Computed values

Within r2SCAN, tetragonal IrMg6Zn in I4/mmm is found to have an electric field gradient V_zz at Zn of 3.08 ×10²¹ V/m², an EFG asymmetry parameter η at the Zn site of 0.00, a magnitude of C_Q(Zn) of 9.09 MHz and a highest zero-field quadrupole resonance frequency of the Zn nuclei of 2.73 MHz.
merwinite (Ca3MgO8Si2) was studied in r2SCAN, where its energy offset between the first and second valence bands equals 0.00 eV.
triclinic La2Sn3 in P-1 was studied in r2SCAN, where its formation energy equals -0.8 eV per atom.
Within r2SCAN, orthorhombic RhScSi in Pnma is found to have an ω_p of 2.68 eV, an rms Fermi velocity ⟨v_F²⟩^(1/2) of 3.58 ×10⁵ m/s, a bulk resistivity × electron mean free path of 25.4 ×10⁻¹⁶ Ω m², a minimum plasma frequency of 2.18 eV, a maximum plasma energy ħω_p of 3.16 eV and a ρλ along the most favorable axis of 18.6 ×10⁻¹⁶ Ω m².
Within r2SCAN, tetragonal NiPd2Sn in P4/mmm is found to have a Pd–Ni nearest-neighbor distance of 2.76 Å and a Pd–Sn nearest-neighbor distance of 2.76 Å.
Within r2SCAN, monoclinic NdP5 in P21/m is found to have a compression modulus of 65 GPa.
C24H22I6S6 in P-1 was studied in r2SCAN+rVV10, where its average QTAIM atomic volume of C equals 10.9 Å^3, its average QTAIM atomic volume of H equals 7.1 Å^3, its average QTAIM atomic volume of S equals 22.8 Å^3 and its average QTAIM atomic volume of I equals 47.5 Å^3.
Within r2SCAN, rhombohedral F6SrTa in R-3m is found to have an electron density-of-states effective mass of 11 m_0, an electron effective density of states (Nc) at 300 K of 9.4e+20 per cm³, a spacing of the two lowest conduction bands in the spin channel of the CBM of 0.00 eV, a hole mass of 33 m_0, a density of states effective mass of holes of 21 m_0 and an effective density of states in the valence band at 300 K of 2.3e+21 per cm³.
Within r2SCAN, tetragonal Al9CuSc2 in P4/mmm is found to have an ω_p of 4.65 eV, an rms Fermi velocity ⟨v_F²⟩^(1/2) of 6.46 ×10⁵ m/s, a bulk resistivity × electron mean free path of 16.5 ×10⁻¹⁶ Ω m², a minimum plasma frequency of 3.60 eV, a maximum plasma energy ħω_p of 5.09 eV and a ρλ along the most favorable axis of 14.3 ×10⁻¹⁶ Ω m².
Within r2SCAN+rVV10, tetragonal AgBaSb in I41md is found to have a formation energy of -0.9 eV per atom.
Within HSE06, monoclinic K2Np2S6V in C2/m is found to have a calculated energy band gap of 1.5 eV.
monoclinic OSTi in P21/m was studied in r2SCAN+rVV10, where its dE_g/dP equals -16.8 meV/GPa, its calculated derivative of the band gap with respect to ln V equals 0.53 eV, its calculated V(∂E_g^dir/∂V) equals -0.07 eV and its inverse volume compressibility equals 31.4 GPa.